HSE run on orthorhombic PtRhTa (space group #44) (remark: doubtful: it relaxed to a cell whose proportions differ from the given one's by over 8%) finished: volume per atom = 15.5 Å^3/atom
BEEF-vdW run on tetragonal LiPt4Cd3 (space group #139) finished: volume per atom = 17.2 Å^3/atom
MACE-MPA-0 (machine-learned potential) run on hexagonal AlPdLa (space group #187) finished: volume per atom = 23.6 Å^3/atom
GGA-PBEsol run on Cd4Hg2Se2TeS3 (space group C2), at 2 GPa finished: volume per atom = 26.5 Å^3/atom
GGA-PBEsol run on trigonal SnGeSi4 (space group #156), at 8 GPa finished: volume per atom = 20.7 Å^3/atom
EAM (force field) run on gamma′-trinickel aluminide, -1% uniaxial strain along [001] finished: volume per atom = 11.0 Å^3/atom
r2SCAN-L run on orthorhombic ordered In0.5Al0.5N (space group #26), -1.6% biaxial strain in the (010) plane finished: volume per atom = 12.6 Å^3/atom
r²SCAN run on rhombohedral ordered Mg0.4Cd0.6Te (space group #166) finished: volume per atom = 27.5 Å^3/atom